DFT results

Within PBE0-D3(BJ)//ωB97X-D3(BJ), the gas-phase dissociation SiF2(OtBu) → SiF(OtBu) + F (remark: not checked against measurements) is found to have a bond dissociation energy D_0 of 4.54 eV.

yttrium-doped wurtzite Zn0.67Mg0.33O (4.17% of the cation sites) with 2.08% compensating cation vacancies (stress-free, one Zn29Mg16Y2O48 SQS, homogeneous ferroelectric reversal along the path through the layered-hexagonal nonpolar reference) was studied in r2SCAN (remark: not checked against measurements), where its transition-state energy for polarization switching, relative to the initial polar state equals 36.2 meV per formula unit and its energy of the switched state relative to the initial state, with the dopant sites unchanged equals 0.8 meV per formula unit.

the gas-phase ion-pair formation e⁻ + MgCp(NHMe) → MgCp⁻ + NHMe⁺ (rearranged) + e⁻ was studied in PBE0-D3(BJ)//ωB97X-D3(BJ) (remark: not checked against measurements), where its thermochemical threshold at 0 K equals 8.13 eV.

Within PBE0-D3(BJ)//ωB97X-D3(BJ), gaseous Se(CF3)Cl (name: chloro(trifluoromethyl)selenium) (remark: not checked against measurements) is found to have a VIE of 9.75 eV, an AIE of 9.49 eV, a vertical EA of 0.72 eV, an adiabatic electron affinity of 2.09 eV and a VDE of the anion of 3.50 eV.

Within r2SCAN, a complex of a gallium-on-zinc antisite and an oxygen self-interstitial in indium gallium zinc oxide (InGaZnO4) (No. 10) (row-ordered Ga/Zn, charge state -1, C1 symmetry) (remark: further local modes may be missing) is found to have an average O–Ga bond length over 2 bonds to the defect O of 1.811 angstrom and a net spin magnetic moment of 0 μ_B.

The reaction Hf(NMe2)4 → C8H23HfN4* + H* (by C-H scission; Hf(NMe2)4 = tetrakis(dimethylamido)hafnium) at a full inhibitor layer of aniline (bound by aniline → C6H6N* + ½ H2; 2.6 per nm²) on bare Mo(110) surface (in-plane cell area 1.54 nm², pressure of the gas 10 Pa) was studied in transition-state theory on rev-vdW-DF2//r2SCAN+rVV10 (remark: not checked against measurements; a product has no bond to the surface, and might desorb; assumes that the H is carried off; with estimated vibrations), where its log10(r_net / s⁻¹) per site at 150 °C, competing reactions neglected equals -15.7, its log10(r_net / s⁻¹) per site at 250 °C, competing reactions neglected equals -13.9 and its log10(r_net / s⁻¹) per site at 350 °C, competing reactions neglected equals -12.6.

Within r2SCAN + T-matrix and Boltzmann transport, substitutional titanium on the tin site in rutile tin(IV) oxide (uncharged defects at 1E20/cm3, mean over crystal directions) (remark: this method missed its lab check) is found to have a lattice thermal conductivity at room temperature with a boundary scattering length of 20 nm of 11.2 W m-1 K-1, a lattice thermal conductivity at room temperature with a boundary scattering length of 100 nm of 21.4 W m-1 K-1 and a lattice thermal conductivity at room temperature with a boundary scattering length of 1000 nm of 33.7 W m-1 K-1.

Within r2SCAN+rVV10, the reaction Hf(NEtMe)4 → C12H31HfN4* + H* (by C-H scission; Hf(NEtMe)4 = tetrakis(ethylmethylamido)hafnium) at a full inhibitor layer of acetylacetone (enol) (bound by Hacac → C5H7O2* + ½ H2; 2.5 per nm²), less one molecule per cell, on bare Ru(0001) surface (in-plane cell area 1.57 nm²) is found to have a reacting C···H separation at the transition state of 1.74 angstrom, a reacting H···Ru separation at the transition state of 1.95 angstrom and a reacting C···Ru separation at the transition state of 3.02 angstrom.

Within RPBE, a titanium monovacancy in cubic titanium(IV) carbide (remark: not checked against measurements) is found to have a principal value of the isotropic elastic dipole tensor, P (positive = expansive) of -0.7 eV.

gaseous Sb(vinyl)2 (name: divinylantimony) was studied in B2GP-PLYP-D3(BJ)//ωB97X-D3(BJ) (remark: not checked against measurements), where its VIE equals 7.08 eV, its AIE equals 7.08 eV, its vertical EA equals 1.18 eV, its adiabatic electron affinity equals 1.31 eV and its VDE of the anion equals 1.30 eV.

Within PBEsol, a single Mo adatom on one layer of pseudomorphic Ti on Ta(110) (remark: not checked against measurements; the program warned about an electronic state; the added element's arrangement is assumed) is found to have a hopping diffusion barrier E_hop along the lowest-barrier direction of 0.564 eV and an Ea for exchange with a surface atom of 0.639 eV.

Within r2SCAN+rVV10, the reaction N-AlMe(OiPr)* + N → N-Al(OiPr)(CH2)* + NH (hydrogen abstraction by a radical; following N-H* + AlMe2(OiPr) → N-AlMe(OiPr)* + CH4; the grafted Al is bonded to one N and one NH2 of the surface) on AlN(10-10) terminated by Al–NH2 and N–H groups (one per surface Al and N, respectively) (A_cell = 0.93 nm²) is found to have a vacuum-aligned highest occupied eigenvalue of the initial slab of -5.24 eV, an energy of the slab's lowest unoccupied state relative to the vacuum level before reaction of -1.06 eV and a change in the slab's outward dipole per supercell on going from the initial surface to the saddle point of -0.18 e Å.

Within r2SCAN, a C DB backed by three Si atoms near the 4H-SiC(11-20)/SiO2 interface (0.8 Å into the 4H-SiC from interface 1, total charge 0, reaction: C• + H2 → C-H + H) (remark: one path at one site in one model; only H's modes are counted; the same calculation in HSE06 missed its lab check) is found to have a ΔZPE of the forward barrier for H of -0.116 eV, a ΔZPE of the forward barrier for D of -0.082 eV, a zero-point shift of the backward barrier, protium of -0.066 eV, a ZPE correction to the reverse activation energy (D) of -0.047 eV, a zero-point vibrational energy (ZPVE) correction to the energy of reaction, with H of -0.051 eV and a ΔE_ZPE (reaction, D) of -0.036 eV.

The reaction Ru(tmm)(CO)3 → Ru(tmm)(CO)2* + CO (Ru(tmm)(CO)3 = tricarbonyl(trimethylenemethane)ruthenium) at a full inhibitor layer of acetic acid (bound by AcOH + OH* → C2H3O2* + H2O; 4.1 per nm²) on amorphous MoO3 with 4.1 OH per nm² (a model of molybdenum's native oxide) (1.46 nm² cell) was studied in HSE06-D3(BJ)//r2SCAN+rVV10 (remark: not checked against measurements; from a constrained structure, not a true saddle; one patch of a glass that a learned potential made; the reference layer relaxed to a lower form), where its apparent activation energy relative to the separated reactants equals 1.12 eV and its inhibitor-induced shift in transition-state energy (inhibited minus uninhibited surface, each at its best site) equals -0.20 eV.

Within r2SCAN on r2SCAN+rVV10 geometries, an O atom (bonded to Ru, and to N of the surface) of intact adsorbed RuO4 on a-Si3N4 surface at coverages of 4.3 nm⁻² for NH2 and 4.3 nm⁻² for NH (adsorbed at an areal density of 0.86/nm²) (remark: one small patch, and a learned potential made the glass; the surface is metastable, as it has a lower form; a bond of the surface opens; less sure, as electrons probably drifted into a level that the hole pulls down) is found to have a Bader charge on O in the core-hole state, including the charge of the hole of -0.41 e and an adsorbate's uptake of Bader electrons in response to core ionisation (overstates the charge transfer) of 0.54.

Within LDA, r-TiO2 (rutile phase) ((110) film at -0.5% biaxial strain, space group Cmmm, the ideal rutile cell's axes a ≤ b) (remark: the same calculation in PBEsol on the r2SCAN+rVV10 structure missed its lab check) is found to have an electronic contribution to the permittivity along a of 7.42, a high-frequency dielectric constant along b of 7.42 and an ε^∞_cc of 8.83.

A substitutional magnesium impurity in diamond cubic elemental silicon (No. 227) (defect charge -2, carrier-phonon scattering not included) was studied in r2SCAN + T-matrix and Boltzmann transport (remark: this method missed its lab check on dopants that give free carriers), where its defect density required to reduce the lattice thermal conductivity by 10% at room temperature equals 6.5e+18 cm^-3 and its defect density required to reduce the lattice thermal conductivity by 50% at room temperature equals 1.3e+20 cm^-3.

adsorbed HCl on θ-phase TaN(0001) with every next-layer N site taken by NH (associative (non-dissociative) adsorption at 1.12 nm⁻²) was studied in rev-vdW-DF2 (remark: not checked against measurements; an idealized termination; at best metastable, as a reacted form is lower in r2SCAN+rVV10), where its adsorbate binding energy Eb (more negative = stronger binding) equals -0.34 eV.

Within HSE06 on r2SCAN geometries, interstitial Al in a-SiCN:H with 21 at.% H (defect charge +1, EF at mid-gap, mean over cells (lowest-energy site in each)) (remark: not checked against measurements; the glass is a bond-switching model; the guest binds to a flaw of the glass in some cells; the glass settled further in some cells) is found to have an E_sol (ref. free Al atom) of -5.17 eV.

The reaction SiH4(g) → SiH3* + H* (dissociative adsorption) at the two atoms of one dimer (bare Ge and bare Ge) on 2×1-reconstructed Si(001), otherwise H-terminated (in-plane supercell area 2.36 nm²) was studied in rev-vdW-DF2//r2SCAN+rVV10 (remark: r2SCAN+rVV10 missed its lab check on barriers), where its energy barrier measured from the adsorbed state equals 0.61 eV, its TS energy vs. separated reactants equals 0.33 eV, its ΔE‡_rev equals 1.84 eV and its Ea,overall (largest energy increase from any state to a later one) equals 0.61 eV.

an As_2O≡Ga• centre near the interface of Al2O3 on Ga-terminated GaAs(001) (0.5 Å into the GaAs from interface 2, the lower cation-terminated (001) face of GaAs against Al2O3, total charge 0, reaction: Ga• + H2O → Ga-OH + H) was studied in HSE06 (remark: one path at one site in one model; the released atom ends up bonded, not free; the products have a lower arrangement; not checked against measurements), where its energy of the final state with respect to the neutral dangling bond plus free H2O equals 0.20 eV.

A surface N atom (bonded to H and Si, and to Hf of the adsorbate; accepting an H bond from N; level with the adsorbate-free surface's top heavy atom) beside the adsorbed product of the step N-H* + Hf(NEtMe)4 → N-Hf(NEtMe)3* + HNEtMe on α-cristobalite SiO2(101) with 4.9 NH2 per nm² (coverage 0.61 per nm²) was studied in r2SCAN ΔSCF on r2SCAN+rVV10 geometries (remark: its lab check passed, but had no case like this; one of several forms of this termination; the surface is metastable, as it has a lower form; the product may have lower forms), where its N 1s core-level binding energy (CLBE, from the surface's pre-adsorption vacuum level, aligned to one measured peak) equals 401.26 eV.

Within ωB97M-V/SMD//B3LYP-D4, the Al–O cleavage reaction Al(OH)2(H2O)–OSi(OH)3 + H2O2 in water (aluminum silicate cluster model, O–O bond unbroken) (3 additional explicit water molecules, 1 M etchant, pathway in which the metal first binds the incoming group) (remark: this method missed its lab check; the metal has fewer neighbors than in many solids, so may react far more easily than its film; the metal may hold too few waters; ωB97M-V's barriers on metals are below measured ones; forms with a further bridge, which can be much lower, were left out) is found to have a gas-phase electronic contribution to the activation free energy at 25 °C of 59.7 kJ mol⁻¹, a continuum solvation contribution to ΔG‡ at 25 °C of -7.9 kJ mol⁻¹, a zero-point vibrational energy (ZPVE) contribution to the Gibbs energy of activation at 25 °C of 1.8 kJ mol⁻¹, a finite-temperature enthalpy correction to the Gibbs free energy barrier (without ZPVE) at 25 °C of -3.1 kJ mol⁻¹ and an entropy correction (-TΔS) to the Gibbs activation energy at 25 °C of 6.9 kJ mol⁻¹.

CF2 on an a-Al2O3 surface with an OH density of 7.2 nm⁻² (associative (non-dissociative) adsorption at 0.90 nm⁻²) was studied in r2SCAN+rVV10 (remark: one small patch, and a learned potential made the glass; the surface is metastable, as it has a lower form; at best metastable, as a reacted form is lower in r2SCAN+rVV10; a bond of the surface opens), where its sum of the net atomic Bader charges over the adsorbate equals -0.23 e and its adsorption-induced change in vacuum level, ΔE_vac equals 0.21 eV.